Calculated properties

When a surface Ga atom (bonded to 5 O and F; 2.9 Å below the adsorbate-free surface's top heavy atom) beside reacted SiMe3Cl (split into C3H9Si (on F) and Cl (on Ga)) on β-Ga2O3(010), fluorinated to 2.9 nm⁻² terminal and 8.7 nm⁻² bridging F (coverage 0.73 per nm²) is calculated with r²SCAN on r²SCAN+rVV10 geometries (remark: the surface is metastable, as it has a lower form; other products may be lower), the Bader effective charge of gallium in the ground state is 2.02 e and the Bader charge of Ga with the core hole (hole charge included) is 2.44 e.